Calculated properties

## AuAl2 (C1) (Al richness: 1)
VASP (PBEsol) results
fraction of the surface made up of the dominant crystal faces: 48.4 %